Calculations on an O atom (bonded to 3 Ga; 3.65 Å from the defect) at interstitial H (charge +1; as a hydroxyl; nearest metals Zn at 2.3 Å, Ga at 2.3 Å, Zn at 2.4 Å, Ga at 2.6 Å and Ga at 2.6 Å) in gallium zinc oxide (amorphous, 1 Ga per 1 Zn) with LAK on r2SCAN geometries (remark: such values missed their lab check; a learned potential made the glass) yield a quadrupole coupling C_Q of ¹⁷O of 5.74 MHz.